DFT (r2SCAN) gives a F-for-O substitution in low quartz (SiO2) (overall spin moment 1 μB when the defect charge is 0, 0 μB when it is -1, metastable arrangement when it is 0) (remark: one charge is never the lowest (negative U); it has rearranged away from the named sites; one vibration describes it poorly; such values missed their lab check) an electron–phonon coupling strength (Huang–Rhys factor) in charge state 0, from the geometry of charge state -1 of 100, an effective vibrational energy ħΩ of the charge 0 state along the 0/-1 configuration coordinate of 23 meV, an electron–phonon coupling strength (Huang–Rhys factor) in charge state -1, from the geometry of charge state 0 of 78, an effective vibrational energy ħΩ of the charge -1 state along the 0/-1 configuration coordinate of 35 meV and a PL band width W(0 K) for hole capture by the -1 state of 0.61 eV.